First-principles data

Al6TaTi (P4/mmm, No. 123) by r²SCAN → lattice constant a 3.824 Å, lattice constant c 8.552 Å
CuAlTe2 (R-3m), (11-20) surface, 4.0 Å film by PBEsol → calculated band gap 1.79 eV; vs measured: bulk CuAlTe2 (chalcopyrite, I-42d): band gap = 2.06 eV (300 K)
(010)-oriented AlIn2As3 surface (Imm2, No. 44), 12.6 Å thin film by HSE06@PBE → calculated band gap 1.58 eV
GeSi3O8 (P-4, No. 81), Ga_Si (site 1 of 2), site fraction 1/6 by PBE+D3 → net spin moment of the cell 1 μB, largest spin moment on one atom 0.267 μB
(100)-oriented rutile GeO2 surface, 8.9 Å thin film by LDA → ionization energy 8.54 eV
W2Ta2CN3 (Cmm2, No. 35) by LDA → lattice constant a 5.644 Å, lattice constant b 5.795 Å, lattice constant c 5.005 Å
wurtzite InAs (P63mc), (10-10) surface, 11.2 Å film by PBEsol → surface energy 0.47 J/m2; vs measured: InAs (F-43m): surface energy = 0.43 J/m² (single crystal, (110) face, indentation)
AlBiO3 (R-3), (11-20) surface, 7.6 Å film by r²SCAN → ionization energy 6.10 eV
Ti2SiGe (C2/m), (010) surface, 7.3 Å film by PBE → work function 4.10 eV
Fe3Ni2 (P4/mmm), Co substituting for Ni (site 2 of 2), 25% Co by PBE → lattice constant a 2.503 Å, lattice constant c 18.24 Å, mean distance from the doped site to its 12 nearest neighbours 2.516 Å, change in volume per atom 0.125 %
MoWTe4 (C2/m, No. 12), nanosheet, 1-layer slab by HSE06@PBE → calculated smallest direct gap 1.603 eV
(001)-oriented Pt3Li2B surface (P4_332, No. 212), 10.1 Å thin film by PBEsol → mean distance to the nearest neighbour 2.252 Å, distance between the film's outermost nuclei 9.507 Å, shortest distance between two atoms 2.039 Å
GeSi3 (R3m, No. 160), Ga_Ge, site fraction 1/7 by PET-OMAD-S (machine-learned potential) → substitution energy 0.27 eV
Sn2SSe3 (P2/m, No. 10) by LDA → formation energy -0.36 eV/atom
Ga3Al2P5 (Cm), neutral P vacancy (site 2 of 5), 30-atom cell by r²SCAN → largest spin moment on one atom 0.080 μB
ScIn2N3 (Cmc2_1, No. 36), V_N (q = 0) (site 1 of 3), 24 atoms per supercell, pure elements as reference by PET-OMat-S (machine-learned potential) → formation energy 1.92 eV